Simulation summary

According to TASK, a (110) slab of Zr6N5 (space group C2/m, no. 12) (t_film = 9.3 Å) has a D(E) averaged from about 0.2 eV below to about 0.2 eV above E_F of 0.390 states/eV per atom. At the DFT (PBEsol) level, a (11-20) slab of SrAuAg (space group P-6m2, no. 187) (t_film = 4.7 Å) shows a D(E) averaged from about 0.2 eV below to about 0.2 eV above E_F of 0.475 states/eV per atom. At the DFT (r2SCAN) level, the (001) surface of VCoSi (space group Pnma) (6.8 Å film) shows a D(E) averaged from about 0.2 eV below to about 0.2 eV above E_F of 1.105 states/eV per atom. According to hybrid DFT (HSE06), a (110) slab of ScPtAgIn (space group F-43m, no. 216) (t_film = 11.6 Å) (remark: doubtful) has a D(E) averaged from about 0.2 eV below to about 0.2 eV above E_F of 0.371 states/eV per atom. At the DFT (PBEsol) level, a (001) slab of NbRh8 (space group I4/mmm, no. 139) (t_film = 3.8 Å) shows a D(E) averaged from about 0.2 eV below to about 0.2 eV above E_F of 1.960 states/eV per atom. At the DFT (r2SCAN) level, a (110) slab of Zr4TiZn (space group P4/mmm, no. 123) (t_film = 6.5 Å) shows a D(E) averaged from about 0.2 eV below to about 0.2 eV above E_F of 1.293 states/eV per atom. At the DFT (PBEsol) level, a (11-20) slab of TaAlN2 (space group P3m1, no. 156) (t_film = 9.3 Å) shows a D(E) averaged from about 0.2 eV below to about 0.2 eV above E_F of 0.149 states/eV per atom. At the hybrid DFT (HSE06) level, a (0001) slab of Co4Ni3 (space group P63/m, no. 176) (t_film = 4.0 Å) shows a D(E) averaged from about 0.2 eV below to about 0.2 eV above E_F of 0.149 states/eV per atom, an electron spin polarization in an energy window around E_F of 77.32 % and a maximum local spin moment of 2.223 μ_B. At the DFT (PBEsol) level, V5Cr4Zn (space group P4/mmm, no. 123) shows a D(E) averaged from about 0.2 eV below to about 0.2 eV above E_F of 0.872 states/eV per atom. At the DFT (r2SCAN) level, a (110) slab of MgHfZn2 (space group Fm-3m, no. 225) (t_film = 4.6 Å) shows a D(E) averaged from about 0.2 eV below to about 0.2 eV above E_F of 0.825 states/eV per atom. According to hybrid DFT (HSE06), a (101) slab of Y5NiAu4 (space group P4/mmm, no. 123) (t_film = 3.4 Å) has a D(E) averaged from about 0.2 eV below to about 0.2 eV above E_F of 1.044 states/eV per atom. According to DFT (r2SCAN), the (100) surface of SrIr2Ge2 (space group I4/mmm) (4.2 Å film) (remark: doubtful) has a D(E) averaged from about 0.2 eV below to about 0.2 eV above E_F of 0.495 states/eV per atom. At the hybrid DFT (HSE06) level, the (11-20) surface of AgSn2Sb (space group R-3m) (4.2 Å film) shows a D(E) averaged from about 0.2 eV below to about 0.2 eV above E_F of 0.366 states/eV per atom. According to DFT (PBEsol), a (100) slab of LaPt (space group Cmcm, no. 63) (t_film = 7.9 Å) has a D(E) averaged from about 0.2 eV below to about 0.2 eV above E_F of 0.799 states/eV per atom. According to DFT (r2SCAN), Nb2Sn (space group I4/mmm, no. 139) has a D(E) averaged from about 0.2 eV below to about 0.2 eV above E_F of 0.438 states/eV per atom and a mean Fermi speed of 4.712 10⁵ m/s. At the DFT (PBEsol) level, a (100) slab of Ca2Ni (space group Cmcm, no. 63) (t_film = 8.3 Å) shows a D(E) averaged from about 0.2 eV below to about 0.2 eV above E_F of 0.859 states/eV per atom.